Computed values

Crystal, Theory, Remark, Conduction offset (film less substrate) [eV], measured
cubic ZnSe(110)/cubic GaAs(110) heterointerface, r2SCAN+rVV10 with dielectric-dependent hybrid r2SCAN band edges, this method missed its lab check, 0.23, "the interface of GaAs with ZnSe: conduction band offset 0.113 eV (in size, internal photoemission)"
cubic GaP(110)/cubic GaAs(110) heterointerface, r2SCAN+rVV10 with HSE06 band edges, this method missed its lab check, 0.31, -
B1 MgO(100)/cubic Ge(100) heterointerface, HSE06, this method missed its lab check, 4.73, "the interface of Ge with MgO: conduction band offset 3.48 eV (MgO's edge is the higher, from measured valence offset and band gaps 7.83 and 0.67 eV, XPS core-level)"
cubic ZnSe(110)/tetragonal CuGaSe2(110) heterointerface, r2SCAN+rVV10, this method missed its lab check, 0.25, -
cubic InP(110)/cubic CdS(110) heterointerface, r2SCAN+rVV10 with HSE06 band edges, this method missed its lab check, 0.16, the interface of CdS with InP: conduction band offset 0.56 eV (InP's edge is the higher)
tetragonal CuGaTe2(110)/cubic CdSe(110) heterointerface, r2SCAN+rVV10 with dielectric-dependent hybrid r2SCAN band edges, this method missed its lab check, 0.76, -
"cubic InSb(100)/cubic CdTe(100) heterointerface, fit 2", HSE06, this method missed its lab check, -0.73, -
cubic InP(110)/cubic CdSe(110) heterointerface, HSE06, this method missed its lab check, 0.41, -
chalcopyrite CuInTe2(110)/B3 AlSb(110) heterointerface, r2SCAN+rVV10 with dielectric-dependent hybrid r2SCAN band edges, this method missed its lab check, -0.74, -
chalcopyrite CuInTe2(110)/cubic GaSb(110) heterointerface, r2SCAN+rVV10, this method missed its lab check, -0.15, -
F-43m AlP(110) on F-43m ZnSe(110), r2SCAN+rVV10, this method missed its lab check, -0.12, -
cubic Si(110)/cubic ZnS(110) heterointerface, r2SCAN+rVV10 with HSE06 band edges, this method missed its lab check, -0.60, -